CH3CH2SH on pristine IrO2(110) (molecular adsorption, coverage 0.83 nm⁻²) was studied in rev-vdW-DF2 (remark: the thin slab distorts; at best metastable, as a reacted form is lower in r2SCAN+rVV10), where its length of the shortest adsorbate-to-surface S-Ir bond equals 2.32 Å.